DFT results

| compound | case | functional | remark | emission FWHM at 0 K for electron capture in charge state -1 [eV] | free-to-bound emission linewidth at 0 K (hole capture in charge state -2) [eV] |
|---|---|---|---|---|---|
| cubic diamond (carbon) | Na_C, net magnetization 2 μB (q = -1), 1 μB (q = -2) | HISS | the spin is unsure; such values missed their lab check | 0.18 | 0.17 |